Calculated properties

At the HSE06 level, a (1 0 0) slab of tetragonal TiPt8 intermetallic (space group No. 139) (12.4 Å thick film) (remark: doubtful) shows an electronic density of states near the Fermi level (within about 0.2 eV) of 0.776 states/eV per atom.
At the r2SCAN level, a (1 0 0) slab of tetragonal Na3AuO2 (sodium gold oxide) (space group No. 136) (9.7 Å thick film) shows a surface formation energy of 0.60 J/m^2.
At the HSE06 level, a sulfur substitutional on oxygen (site 2 of 3) in orthorhombic BaO6Cl2 (space group No. 43) (1 out of 24) (remark: doubtful) shows a ΔE_sub of 2.42 eV.
According to PBEsol, orthorhombic CoNiAs (cobalt nickel arsenide) (space group No. 62) has a ΔH_f of -0.27 eV atom⁻¹.
According to HISS+SOC, a (1 0 0) slab of tetragonal Nb4N5 (niobium nitride) (space group No. 87) (6.8 Å thick film) has a calculated band-gap energy of 0.00 eV.
According to HSE06, triclinic Na4MgSiGeSe6 (space group No. 1) has a D_calc of 3.661 g/cc, a mean nearest-neighbor separation of 2.548 Å, an a-axis lattice constant of 7.105 Å, a unit cell dimension b of 7.097 Å, a c lattice constant of 7.115 Å and a mean separation ⟨d⟩ between silicon and its 4 closest neighbors of 2.289 Å.
At the LDA level, the (11-20) surface of Sc4InBiN2 (space group P-6m2) (4.9 Å film) (remark: doubtful: it includes the strain energy of another functional's geometry) shows a surface formation energy of 1.57 J/m^2.
According to r2SCAN, orthorhombic MgZnAg4Si2S8 (space group No. 38) (remark: doubtful) has a direction-averaged hole mass m_h (harmonic mean) of 1.149 m0.